Calculated properties

Formula  Symmetry  System  Method  Result
BaCaPd2Al4  Amm2  -  DFT-r2SCAN  energy of formation -0.64 eV per atom
BaCa₄Cd  P4/mmm  under biaxial strain of -1.5% in the (001) plane  DFT-r2SCAN  lowest optical phonon at the zone centre (negative if imaginary) 34.87 cm⁻¹
AgH₆RhTl₂  P3̄m1  -  WC  lowest optical phonon at the zone centre (negative if imaginary) -202.2 cm⁻¹
CsK2Br3  P-3m1  -  DFT-HSE06  mean electron mass 0.38 electron masses